First-principles data

* CaZn$_{2}$GaAl in C2: LDA density of states within about 0.4 eV of the Fermi level 0.343 states/eV per atom
* Ta$_{4}$TiVN$_{6}$ in P$\bar{6}$: rMS-RPBEl density of states within about 0.4 eV of the Fermi level 0.172 states/eV per atom
* Ge7Si3C4 in R3m: GAM density of states within about 0.4 eV of the Fermi level 0.125 states/eV per atom
* Nb$_{2}$WMo$_{9}$ in Immm: r²SCAN-L density of states within about 0.4 eV of the Fermi level 0.566 states/eV per atom
* Sc$_{2}$ZnCdSn$_{2}$ in Amm2: optPBE-vdW density of states within about 0.4 eV of the Fermi level 0.494 states/eV per atom
* In$_{3}$V$_{2}$NiSe$_{6}$ in P$\bar{6}$2m: HSE06 density of states within about 0.4 eV of the Fermi level 0.254 states/eV per atom, spin polarisation near the Fermi level 48.05 %, highest zone-centre vibration of the computed cell 328.7 cm⁻¹, largest spin moment on one atom 1.274 μB
* La3Hf2ScGa6 in Cmmm: r2SCAN density of states within about 0.4 eV of the Fermi level 0.689 states/eV per atom, highest zone-centre vibration of the computed cell 219.0 cm⁻¹
* Fe8Co2GaSn in I4/mmm: LDA density of states within about 0.4 eV of the Fermi level 1.089 states/eV per atom, spin polarisation near the Fermi level -30.41 %, largest spin moment on one atom 2.575 μB
* TiTa2C3 in C2/m: r²SCAN+SOC density of states within about 0.4 eV of the Fermi level 0.291 states/eV per atom
* WHfSe$_{3}$Te in P3m1, using the WTiSe$_{3}$Te cell parameters: OFR2 density of states within about 0.4 eV of the Fermi level 0.382 states/eV per atom
* CoRh$_{3}$O$_{8}$ in R$\bar{3}$m: v2-sregTM density of states within about 0.4 eV of the Fermi level 0.808 states/eV per atom, spin polarisation near the Fermi level -19.54 %, largest spin moment on one atom 0.567 μB
* HfV2N3 in P-6m2: HSE12s density of states within about 0.4 eV of the Fermi level 0.262 states/eV per atom
* Rh$_{3}$Au in Pm$\bar{3}$m: r2SCAN density of states within about 0.4 eV of the Fermi level 1.313 states/eV per atom, spin polarisation near the Fermi level -27.59 %, largest spin moment on one atom 0.727 μB, energy of mixing from Au and Rh in the Fm-3m structure 176.9 meV/atom
* Mg$_{3}$InGe$_{8}$ in R$\bar{3}$m: AM05 density of states within about 0.4 eV of the Fermi level 0.265 states/eV per atom
* La$_{3}$As$_{2}$Se in C2/m: optB88-vdW density of states within about 0.4 eV of the Fermi level 0.382 states/eV per atom
* Al$_{4}$CoNi in P2/m: r²SCAN-L density of states within about 0.4 eV of the Fermi level 0.285 states/eV per atom